DFT results

[DFT (r2SCAN)] trigonal Tl₂ZrF₆ (space group P-3m1), (0001)-plane biaxial strain: +2%: out-of-plane strain normal to (0001) = -1.925 %
[DFT (r2SCAN)] rhombohedral ordered In₀.₆Al₀.₄P₀.₄Sb₀.₆ (space group R3m), (0001)-plane biaxial strain: -1.5%: out-of-plane strain normal to (0001) = 0.839 %
[r²SCAN+D3(BJ)] trigonal ordered In₀.₃₇₅Ga₀.₆₂₅Se₀.₆₂₅S₀.₃₇₅ (space group P3m1), (0001)-plane biaxial strain: +0.75%: out-of-plane strain normal to (0001) = -0.498 %
[DFT (r2SCAN)] 8H-silicon carbide, (0001)-plane biaxial strain: +0.5%: out-of-plane strain normal to (0001) = -0.084 %
[r²SCAN+D3(BJ)] rhombohedral Ca₃Sb₂S₄Te₂ (space group R-3m), (0001)-plane biaxial strain: -0.75%: out-of-plane strain normal to (0001) = 0.623 %
[DFT (r2SCAN)] rhombohedral ordered BaGa₀.₅Al₀.₅ (space group R3m), (0001)-plane biaxial strain: +3%: out-of-plane strain normal to (0001) = -0.531 %
[r²SCAN+D3(BJ)] trigonal ordered In₀.₅Ga₀.₅S₀.₂₅Te₀.₇₅ (space group P3m1), (0001)-plane biaxial strain: +3%: out-of-plane strain normal to (0001) = -2.002 %
[DFT (r2SCAN)] BaPdZn2 (space group R-3m), +1.2% biaxial strain in the (0001) plane: out-of-plane strain normal to (0001) = -0.691 %
[DFT (PBEsol)] MgZnO2 (space group R3m), -0.5% biaxial strain in the (0001) plane: out-of-plane strain normal to (0001) = 0.374 %
[DFT (r2SCAN)] SrHfO3 (space group R-3), +2% biaxial strain in the (0001) plane: out-of-plane strain normal to (0001) = -1.702 %
[DFT (r2SCAN)] rhombohedral NaLi₂BiI₆ (space group R3), (0001)-plane biaxial strain: +3%: out-of-plane strain normal to (0001) = -2.312 %
[hybrid DFT (HSE06)] trigonal rubidium tellurite (space group P321), (0001)-plane biaxial strain: -1.5%: out-of-plane strain normal to (0001) = 1.010 %
[r²SCAN+rVV10] trigonal TiSTe (space group P-3m1), (0001)-plane biaxial strain: -4.5%: out-of-plane strain normal to (0001) = 2.729 %
[hybrid DFT (HSE06)] Cd5S2Se3 (space group R3m), -1% biaxial strain in the (0001) plane: out-of-plane strain normal to (0001) = 0.841 %
[DFT (r2SCAN)] rhombohedral Zn₃S₂Se (space group R3m), (0001)-plane biaxial strain: +4.5%: out-of-plane strain normal to (0001) = -2.554 %
[DFT (r2SCAN)] rhombohedral Y₂In₂S (space group R-3m), (0001)-plane biaxial strain: -1%: out-of-plane strain normal to (0001) = 0.682 %
[DFT (r2SCAN)] trigonal Ni₂Ga₂Al (space group P-3m1), (0001)-plane biaxial strain: +1%: out-of-plane strain normal to (0001) = -0.380 %
[DFT (r2SCAN)] trigonal ordered Cd₀.₅Zn₀.₅S (space group P3m1), (0001)-plane biaxial strain: +1%: out-of-plane strain normal to (0001) = -0.762 %
[DFT (r2SCAN)] rhombohedral Sb₃Se₂ (space group R-3m), (0001)-plane biaxial strain: -2.4%: out-of-plane strain normal to (0001) = 3.248 %
[DFT (r2SCAN)] trigonal HfTiVN₃ (space group P3m1), (0001)-plane biaxial strain: +1.6%: out-of-plane strain normal to (0001) = -1.356 %
[HSE06+D3] rhombohedral hafnium diselenide (space group R-3m), (0001)-plane biaxial strain: +1.5%: out-of-plane strain normal to (0001) = -0.671 %
[DFT (r2SCAN)] Rh3Ag2Sb (space group P-3m1), -2.4% biaxial strain in the (0001) plane: out-of-plane strain normal to (0001) = 2.106 %
[r²SCAN+D3(BJ)] 1T-VSe2 (space group P-3m1), +0.8% biaxial strain in the (0001) plane: out-of-plane strain normal to (0001) = -0.928 %
[DFT (r2SCAN)] KCaBiI6 (space group P312), +0.8% biaxial strain in the (0001) plane: out-of-plane strain normal to (0001) = -0.985 %
[DFT (r2SCAN)] MgCdSTe (space group R3m), -1% biaxial strain in the (0001) plane: out-of-plane strain normal to (0001) = 0.755 %
[DFT (r2SCAN)] rhombohedral ordered Sc₀.₅In₀.₅N (space group R-3m), (0001)-plane biaxial strain: +0.8%: out-of-plane strain normal to (0001) = -0.415 %
[DFT (PBEsol)] wurtzite cadmium selenide (space group P6₃mc), (0001)-plane biaxial strain: -0.5%: out-of-plane strain normal to (0001) = 0.453 %
[r²SCAN+rVV10] trigonal ordered Hf₀.₅Zr₀.₅STe (space group P-3m1), (0001)-plane biaxial strain: +0.5%: out-of-plane strain normal to (0001) = -0.241 %
[DFT (r2SCAN)] CdAl4As4S (space group R3m), +1.5% biaxial strain in the (0001) plane: out-of-plane strain normal to (0001) = -0.788 %
[DFT (r2SCAN)] trigonal Al₆As₅Sb (space group P3m1), (0001)-plane biaxial strain: -1.5%: out-of-plane strain normal to (0001) = 0.742 %
[DFT (r2SCAN)] rhombohedral HfCoNiSi₃ (space group R3m), (0001)-plane biaxial strain: -0.5%: out-of-plane strain normal to (0001) = 0.435 %
[DFT (r2SCAN)] rhombohedral Ga₇N₂P₂As₃ (space group R3m), (0001)-plane biaxial strain: +1.5%: out-of-plane strain normal to (0001) = -0.673 %